Calculated properties

Crystal  Case  Functional  net dipole moment [D]
gaseous HfCl3(OSiMe3)  name: trichloro(trimethylsiloxo)hafnium  ωB97M-V without VV10//ωB97X-D3(BJ)  3.22